Computed values

r2SCAN+rVV10 gives a free-standing ZrO2 slab (parent phase: polar orthorhombic Pca21, orientation: (011), cation layers: 8) (polar c axis, 38 Å² surface cell with 2 H2O adsorbed per face and 1 H⁺ moved from the P+ face to the P− face) (remark: not checked against measurements; the bare film is only metastable; sensitive to the arrangement of H) an ionization energy shift with respect to the bare film (referenced to the bulk band edge, average of both faces) of 0.55 eV.